Simulation summary

## infinite-layer LaNiO2
revTPSS results
formation energy: -2.21 eV per atom

## wurtzite ZnS [P63mc]
DFT-r2SCAN results
calculated least direct gap: 2.78 eV
observed: band gap 3.91 eV (2H, 2 K, gap at Gamma)